Simulation summary

As₂O₃ (No. 5), 2D form, 3-layer by r2SCAN+D3(BJ) → harmonic mean of the directional hole effective masses 1.080 m_e
Ba₃TaN₃ (No. 63) by GGA-PBEsol → harmonic mean of the directional hole effective masses 0.596 m_e
NaTaBr6 (C2/m), sheet, 1 layer by r2SCAN+D3(BJ) → harmonic mean of the directional hole effective masses 1.995 m_e
Cs₂KRbTe₄Se₂ (No. 8) by SCAN → harmonic mean of the directional hole effective masses 1.871 m_e
AuAlS₂ (No. 15) by r²SCAN → harmonic mean of the directional hole effective masses 0.461 m_e
Mn₂SnS₆ (No. 12) by v2-sregTM (remark: doubtful: the gap is so narrow that the bands may be inverted) → harmonic mean of the directional hole effective masses 1.013 m_e
Sc₂Se₃ (No. 11) by mBEEF → harmonic mean of the directional hole effective masses 0.587 m_e
SrNb₂O₆ (No. 12) by LAK (remark: doubtful) → harmonic mean of the directional hole effective masses 1.391 m_e
Rb2CaZn2Se4 (C2/m) by r2SCAN+rVV10 (remark: doubtful) → harmonic mean of the directional hole effective masses 0.807 m_e
LiSr₄Ta₃O₁₂ (No. 229) by r²SCAN (remark: doubtful) → harmonic mean of the directional hole effective masses 1.665 m_e
Pb₄Cd₃TeS₂Se₄ (No. 8) by GGA-PBEsol → harmonic mean of the directional hole effective masses 0.270 m_e
Sb₂OSTe (No. 12) by r2SCAN+D3(BJ) → harmonic mean of the directional hole effective masses 0.327 m_e, polycrystalline shear modulus in the Voigt-Reuss-Hill approximation 17.13 GPa, Young's modulus (Voigt–Reuss–Hill average) 42.27 GPa, VRH Poisson's ratio 0.234
alpha-cristobalite GeO₂ (No. 92) by GGA-PBEsol → harmonic mean of the directional hole effective masses 2.705 m_e
ZrOHBr (No. 160) by r2SCAN+D3(BJ) → harmonic mean of the directional hole effective masses 1.854 m_e
CdHgZnS₃ (No. 4) by r²SCAN → harmonic mean of the directional hole effective masses 0.337 m_e
ordered MgS₀.₂Se₀.₈ (No. 71) by GGA-PBEsol → harmonic mean of the directional hole effective masses 0.568 m_e, polycrystalline shear modulus in the Voigt-Reuss-Hill approximation 45.99 GPa, Young's modulus (Voigt–Reuss–Hill average) 112.3 GPa, VRH Poisson's ratio 0.221, aggregate compressional wave velocity V_P 5.689 km s⁻¹
KMnSbI₆ (No. 149) by LDA (remark: doubtful) → harmonic mean of the directional hole effective masses 2.087 m_e
AsPN₂F₄ (No. 8) by TASK (remark: doubtful) → harmonic mean of the directional hole effective masses 3.156 m_e
Al₃B₃N₃SbP₂ (No. 157) by GGA-PBEsol → harmonic mean of the directional hole effective masses 0.462 m_e, mixing energy relative to AlBNP and AlBNSb in the P3m1 structure -4.381 meV atom⁻¹
InGaAl₃As₃Sb₂ (No. 21) by r²SCAN → harmonic mean of the directional hole effective masses 0.180 m_e, mixing energy relative to Ga₂Al₃As₃Sb₂ and In₂Al₃As₃Sb₂ in the I4̄m2 structure 0.183 meV atom⁻¹
CsNaPo (No. 129) by GGA-PBEsol → harmonic mean of the directional hole effective masses 0.723 m_e, polycrystalline shear modulus in the Voigt-Reuss-Hill approximation 7.04 GPa, Young's modulus (Voigt–Reuss–Hill average) 18.23 GPa, single-crystal elastic constant C11 26.42 GPa, single-crystal elastic constant C12 6.22 GPa
KSnFI₂ (No. 11) by rVV10 → harmonic mean of the directional hole effective masses 0.907 m_e, polycrystalline shear modulus in the Voigt-Reuss-Hill approximation 8.23 GPa, Young's modulus (Voigt–Reuss–Hill average) 21.22 GPa, VRH Poisson's ratio 0.289
CuAlSTe (No. 9) by WC → harmonic mean of the directional hole effective masses 0.373 m_e
Cs₂AgBiI₂Br₄ (No. 139) by GGA-PBEsol → harmonic mean of the directional hole effective masses 0.301 m_e